Formula, System, Method, Remark, Result
α-cristobalite SiO2(101) slab bearing 4.9 single silanols (≡Si-OH) per square nanometer of surface, "band of the Si-O stretch of OH bonded to Si (mixed with the motion of the slab's own bonds; bend of OH bonded to Si; the higher in wavenumber of 2 such; 8 modes per cell) at the reacting site before the step O-MoOCl3* + H → O-MoOCl2* + HCl (earlier: MoOCl4 binds at O-H and loses Cl as HCl), 1.6 nm² supercell", GGA-PBEsol, "not checked against measurements; rough, from few k-points", "infrared intensity (per cell, summed over both in-plane directions) 690 km/mol"
"Si(100)-(2×1), with one H on each dimer atom", "band of the Hf-N stretch of N bonded to two C and Hf (mixed with the rock of CH3 bonded to N; symmetric N-C stretch of CH3 bonded to N; 2 modes per cell) at the reacting site after the step Si-H* + HfCp(NMe2)3 → Si-Hf(C5H5)(NMe2)2* + HNMe2, 1.2 nm² cell", GGA-PBEsol, not checked against measurements; the product may have lower forms, "infrared intensity (per cell, field normal to the surface) 0.7 km/mol"